First-principles data

Within PBEsol, AlInNa₂Se₄ [I4̄] is found to have an orientationally averaged electronic relative permittivity ε_r,∞ of 5.204, a directionally averaged long-wavelength refractive index of 2.281 and a birefringence (n_e − n_o) of 0.017.
Experiment gives KTa0.5Nb0.5O3 (alloy) a refractive index of 2.275 (film, at 488 nm). Within r2SCAN, K₂NbO₆Ta [R3] is found to have an orientationally averaged electronic relative permittivity ε_r,∞ of 3.474, a directionally averaged long-wavelength refractive index of 1.864 and a birefringence (n_e − n_o) of -0.287.
In the lab, BaBr2 (Pnma) shows a refractive index of 1.75 (single value). Within LDA, hexagonal barium dibromide is found to have an orientationally averaged electronic relative permittivity ε_r,∞ of 3.800, a directionally averaged long-wavelength refractive index of 1.949 and a birefringence (n_e − n_o) of -0.027.
Within N12, AsSbSc₂Se₆ [Pm] (remark: doubtful) is found to have an orientationally averaged electronic relative permittivity ε_r,∞ of 14.36 and a directionally averaged long-wavelength refractive index of 3.789.
BeCd₃Te₄ [P4̄3m] was studied in r2SCAN, where its orientationally averaged electronic relative permittivity ε_r,∞ equals 7.428, its directionally averaged long-wavelength refractive index equals 2.725 and its birefringence (n_e − n_o) equals 0.000.
CdMg₂S₄Zn [I4̄] was studied in r2SCAN+D3(BJ), where its orientationally averaged electronic relative permittivity ε_r,∞ equals 4.515, its directionally averaged long-wavelength refractive index equals 2.125 and its birefringence (n_e − n_o) equals 0.010.
Within r2SCAN, C₂O₆RbSc [R3̄] is found to have an orientationally averaged electronic relative permittivity ε_r,∞ of 2.761, a directionally averaged long-wavelength refractive index of 1.662 and a birefringence (n_e − n_o) of -0.246.
As₄BeGe₂Mg [I4̄] was studied in r2SCAN (remark: doubtful), where its orientationally averaged electronic relative permittivity ε_r,∞ equals 11.08 and its directionally averaged long-wavelength refractive index equals 3.329.
Cd₃MgS₂Te₂ [Fmm2] was studied in PBEsol (remark: doubtful), where its orientationally averaged electronic relative permittivity ε_r,∞ equals 6.987 and its directionally averaged long-wavelength refractive index equals 2.643.
Within PBEsol, Ag₂Cl₆InTl [R3̄] is found to have an orientationally averaged electronic relative permittivity ε_r,∞ of 3.692 and a directionally averaged long-wavelength refractive index of 1.921.
NaPS2 [C2/c] (on the lattice of NaAsS2) was studied in PBEsol (remark: doubtful), where its orientationally averaged electronic relative permittivity ε_r,∞ equals 7.438 and its directionally averaged long-wavelength refractive index equals 2.727.
Within r2SCAN+D3(BJ), AsBa₄BrClRh [P2/m] (+2% axial strain in the [010] direction) (remark: doubtful) is found to have an orientationally averaged electronic relative permittivity ε_r,∞ of 6.472 and a directionally averaged long-wavelength refractive index of 2.544.
Within r2SCAN, Cd4O3S [I-42m] (at 12 GPa) (remark: doubtful) is found to have an orientationally averaged electronic relative permittivity ε_r,∞ of 6.326 and a directionally averaged long-wavelength refractive index of 2.515.
Cs2K2Cd2Te3Se [C2] was studied in r2SCAN (remark: doubtful), where its orientationally averaged electronic relative permittivity ε_r,∞ equals 5.396 and its directionally averaged long-wavelength refractive index equals 2.323.
BaBrO₆RbSr [R3m] (constrained to the RbBaSrO₆I lattice) was studied in PBEsol (remark: doubtful), where its orientationally averaged electronic relative permittivity ε_r,∞ equals 3.474 and its directionally averaged long-wavelength refractive index equals 1.864.
Within PBEsol, C₃SiSn₂ [Imm2] is found to have an orientationally averaged electronic relative permittivity ε_r,∞ of 8.897, an average κ_L at room temperature of 95.21 W/mK, a lattice thermal conductivity (κ_xx + κ_yy + κ_zz)/3 at room temperature with one isotope per element of 150.3 W/mK and a directionally averaged long-wavelength refractive index of 2.983.